DFT results

CrV6W5 (Immm)
functional: r²SCAN
E_form: -0.04 eV/atom

AgF5Zn (C2/c)
functional: r²SCAN
E_form: -1.71 eV/atom